Crystal	System	Theory	Remark	log10(k_des/s⁻¹) at 200 °C	log10(k_des/s⁻¹) at 300 °C	log10(k_des/s⁻¹) at 400 °C
CH₃NCH₂ on Al-terminated θ-CuAl₂(001)	-	detailed balance with unit sticking on rev-vdW-DF2	this method missed its lab check on binding energies	-6.7	-2.4	0.6
HCHO adsorbed on Al-terminated γ-TiAl(110)	-	detailed balance with unit sticking on optB88-vdW//rev-vdW-DF2	the same calculation in rev-vdW-DF2 missed its lab check on binding energies	-5.6	-1.6	1.2
Mo(CH₂CHCH₂)₄ adsorbate on Mo(110)	-	detailed balance with unit sticking on optB88-vdW//rev-vdW-DF2	the same calculation in rev-vdW-DF2 missed its lab check on binding energies	-9.5	-4.9	-1.7
CH4 adsorbed on Al-terminated Al3Ta(110)	-	detailed balance with unit sticking on optB88-vdW//rev-vdW-DF2	the same calculation in rev-vdW-DF2 missed its lab check on binding energies	11.1	11.2	11.2
adsorbate cyclo[C(CH₂CH₃)(SiH₃)CHCHCHCH] on a CoSi₂(110) slab with Co and Si both in the terminating layer	-	detailed balance with unit sticking on optB88-vdW//rev-vdW-DF2	the same calculation in rev-vdW-DF2 missed its lab check on binding energies	4.1	6.6	8.4
AlH2(Me-amd) adsorbed on Ni(111)	Me-amd: N,N'-dimethylacetamidinate	detailed balance with unit sticking on rev-vdW-DF2	this method missed its lab check on binding energies; some starts fell apart, so it may be short-lived	-2.2	1.7	4.3
MoO₂I₂ on tetragonal MoSi₂(112) with Si termination	-	detailed balance with unit sticking on optB88-vdW//rev-vdW-DF2	the same calculation in rev-vdW-DF2 missed its lab check on binding energies; the surface itself rearranges; some starts fell apart, so it may be short-lived	-15.7	-9.7	-5.6
SiCl₃CH₃ adsorbed on Ni-terminated δ-Ni₂Si(100) (axes b < a < c)	-	detailed balance with unit sticking on r²SCAN+rVV10//rev-vdW-DF2	the same calculation in rev-vdW-DF2 missed its lab check on binding energies	4.0	6.1	7.6
SiCl₂* on Si-terminated TiSi₂(021) (C49 phase, cell with a < c < b)	-	detailed balance with unit sticking on optB88-vdW//rev-vdW-DF2	the same calculation in rev-vdW-DF2 missed its lab check on binding energies	-4.3	-0.7	1.9
Hacac adsorbed on Ru(10-15)	Hacac: acetylacetone (enol)	detailed balance with unit sticking on optB88-vdW//rev-vdW-DF2	the same calculation in rev-vdW-DF2 missed its lab check on binding energies	-6.7	-2.3	0.8
Zn(C₂H₅)F adsorbate on W(110)	-	detailed balance with unit sticking on r²SCAN+rVV10//rev-vdW-DF2	the same calculation in rev-vdW-DF2 missed its lab check on binding energies; an adsorbate has partly split	-9.2	-4.9	-1.9
SiH₃CH₃ adsorbate on the Ni/Si-terminated NiSi(111) facet	-	detailed balance with unit sticking on r²SCAN+rVV10//rev-vdW-DF2	the same calculation in rev-vdW-DF2 missed its lab check on binding energies	10.7	11.3	11.8
SiCl3N(CH3)2 adsorbed on Ru/Si-terminated CsCl-type RuSi(110)	-	detailed balance with unit sticking on optB88-vdW//rev-vdW-DF2	the same calculation in rev-vdW-DF2 missed its lab check on binding energies	9.3	10.6	11.5
CH₃CHCH₂ on Al-terminated RuAl(100)	-	detailed balance with unit sticking on rev-vdW-DF2	this method missed its lab check on binding energies	8.3	9.8	10.9
HCHO adsorbed on Si-terminated ZrSi2(021) (axes c < a < b)	-	detailed balance with unit sticking on RPBE//rev-vdW-DF2	the same calculation in rev-vdW-DF2 missed its lab check on binding energies	4.7	6.8	8.3
adsorbed Nb[N(CH₃)₂]5 on the silicon-terminated (101̄2) surface of NbSi₂	-	detailed balance with unit sticking on r²SCAN+rVV10//rev-vdW-DF2	the same calculation in rev-vdW-DF2 missed its lab check on binding energies	8.4	10.1	11.3